LaB6(111) (Pm-3m)/LaS(100) (Fm-3m) interface | r2SCAN+rVV10 | work of separation: 1.16 J/m² | smallest cross-interface atomic separation: 2.70 Å | contact potential: 2.03 eV